Rb2AuMnCl6 (No. 164) by DFT (PBE) -> formation energy -1.20 eV per atom
DyNi4P2 (No. 136) by DFT (PBE) -> formation energy -0.84 eV per atom
In2Fe4O9 (No. 55) by PBE+U -> formation energy -1.54 eV per atom
CdVO3 (Cmcm), started as Cmc21 by revTPSS (remark: doubtful: it includes the strain energy of another functional's geometry) -> formation energy -1.79 eV per atom
In2AsSb (No. 156) by DFT (PBEsol) -> formation energy -0.11 eV per atom
La2GaAlSe6 (No. 123) by MACE-MPA-0 (machine-learned potential) -> formation energy -1.00 eV per atom
Cu3Se2 (No. 99) by r2SCAN meta-GGA -> formation energy -0.14 eV per atom; vs experiment: Cu3Se2 (P-421m): formation enthalpy = -96.8 kJ/mol (298 K)
Pb2SnSe2Te (No. 44) by PET-MAD-S 1.6 (machine-learned potential) -> formation energy -0.52 eV per atom
Zr3GeO8 (No. 215) by MACE-MPA-0 (machine-learned potential) -> formation energy -3.11 eV per atom
SnGeO4 (P321) by DFT (PBEsol) -> formation energy -1.48 eV per atom
Ag3In3Sn2 (No. 25) by PET-OMAD-S (machine-learned potential) -> formation energy 0.06 eV per atom
V2S3Se (No. 187), P-6m2 order with 15% unlike pairs by PBE+D3(BJ) -> formation energy -0.91 eV per atom
MgCdGaAl3O8 (No. 160) by MACE-MPA-0 (machine-learned potential) -> formation energy -2.63 eV per atom
Sr3Zr3Sn2C2 (No. 115) by DFT (PBEsol) -> formation energy -0.20 eV per atom
H3Cu2O3Cl (No. 166) by DFT (PBEsol) -> formation energy -0.84 eV per atom; vs experiment: Cu4Cl2(OH)6 (atacamite, Pnma): formation enthalpy = -396.2 kcal/mol, or -0.9545 eV/atom
BiIn2GaO6 (No. 146) by DFT (PBEsol) (remark: doubtful: it includes the strain energy of another functional's geometry) -> formation energy -1.54 eV per atom
Sc3AlN (No. 221) by DFT (PBE) (remark: doubtful: it includes the strain energy of another functional's geometry) -> formation energy -1.07 eV per atom
Ga3PAsSb (No. 44) by revPBE -> formation energy -0.28 eV per atom
MoCrSb4 (P2/m) by DFT-LDA (remark: doubtful: it includes the strain energy of another functional's geometry) -> formation energy 0.18 eV per atom
PbSrHf2O6 (No. 99) by DFT (PBE) -> formation energy -2.89 eV per atom
HfW3C2N2 (Pmm2) by PET-OMat-S (machine-learned potential) -> formation energy -0.28 eV per atom
TmPrFe10 (No. 47) by DFT (PBE) -> formation energy 0.00 eV per atom
Li8SnO6 (R-3) by DFT (PBE) (remark: doubtful: it includes the strain energy of another functional's geometry) -> formation energy -1.84 eV per atom
InGaAs2 (No. 1) by PET-OMAD-S (machine-learned potential) -> formation energy -0.24 eV per atom
beta-cesium chromium trichloride by DFT (PBE) (remark: not the ground state; doubtful: it includes the strain energy of another functional's geometry) -> formation energy -1.47 eV per atom
ScPb2BiO6 (No. 225) by DFT (PBEsol) (remark: doubtful: it includes the strain energy of another functional's geometry) -> formation energy -1.62 eV per atom
Zr2MoSnTe8 (No. 10) by MACE-MPA-0 (machine-learned potential) (remark: doubtful: it relaxed to a cell whose proportions differ from the given one's by over 8%) -> formation energy -0.49 eV per atom
In3GaN2As2 (P3m1) by DFT (PBEsol) -> formation energy 0.02 eV per atom
MoReS2Se2 (No. 187) by optB88-vdW (remark: doubtful: it includes the strain energy of another functional's geometry) -> formation energy -0.54 eV per atom
InGa2As3 (No. 44) by r2SCAN meta-GGA (remark: doubtful: it includes the strain energy of another functional's geometry) -> formation energy -0.42 eV per atom
SiSn (No. 8) by DFT (PBE) -> formation energy 0.15 eV per atom
HfTi3O8 (No. 71) by DFT (PBEsol) -> formation energy -3.19 eV per atom